{"formula": "CuEuIrZn", "sg": "R3m, #160", "xc": "r2SCAN", "ΔEf [eV atom⁻¹]": -0.3}
{"formula": "TlAlPAs", "sg": "Cc", "xc": "PBEsol", "wavenumber of the lowest-lying optical phonon at the Brillouin zone centre (negative if imaginary) [cm-1]": 45.94}
{"formula": "Cu3Au-type Pd3Sn", "case": "+3% isotropic strain within the (110) plane", "xc": "r2SCAN", "wavenumber of the lowest-lying optical phonon at the Brillouin zone centre (negative if imaginary) [cm-1]": 82.17}
{"formula": "ordered Pb2PI0.5Br0.5", "sg": "P2/m, #10", "xc": "LC-ωPBE", "calculated band-gap energy [eV]": 3.4}
{"formula": "F4GeMg", "sg": "Amm2, #38", "xc": "RPA@r2SCAN", "remark": "doubtful: it includes the strain energy of another functional's geometry", "ΔEf [eV atom⁻¹]": -2.7}
{"formula": "SrMgZn2", "sg": "R-3m", "xc": "HISS", "electronic density of states near the Fermi level (within about 0.2 eV) [states/eV per atom]": 0.414, "average electron speed at the Fermi level [10⁵ m/s]": 6.538}
{"formula": "Mo4W5", "sg": "I4/mmm, #139", "case": "under 2.5 GPa", "xc": "PBEsol", "calculated band-gap energy [eV]": 0.0}
{"formula": "Fr2PI3Br2", "sg": "Cm", "xc": "PBE0", "incompressibility [GPa]": 7}